Simulation summary

| Crystal | Space group | System | Method | Remark | Result |
|---|---|---|---|---|---|
| Ir(111), with a quarter layer of O in fcc hollows (2×2) | - | Si atom (in SiH; bonded to H, and to O and 3 Ir of the surface; one of 2 alike) of reacted Si2H6 (split into HOSi (with O from the slab, on Ir), 4 × H (on Ir) and SiH (on Ir and O)), coverage 0.98 per nm² | RPBE ΔSCF on r²SCAN+rVV10 geometries | its lab check passed, but had no case like this; other products may be lower | core-level Si 2p3/2 binding energy (from the Fermi level, calibrated to one measured line) 100.59 eV |
| reaction Rh(MeCp)* + O* → Rh* + cyclo[C(CH3)(O)CHCHCHCH]* on Rh(111) | - | - | RPBE//rev-vdW-DF2 | this method puts whole depositions too far uphill | reaction energy (each species adsorbed separately) 1.67 eV |
| Hf(OEt)4 adsorbed on bare TiN(100) | - | undissociated, 0.56 molecules/nm² | r²SCAN+rVV10 | this method missed its lab check; counts from the monomer, though the vapour can be largely dimers | adsorption energy (negative if bound) -4.00 eV |
| CoSi2 | Fm-3m | fluorite-type structure, in shear on (001) along [100], other stresses relaxed | r2SCAN | - | stiffness of the softest long-wavelength acoustic wave (at 7% shear strain) 22.4 GPa |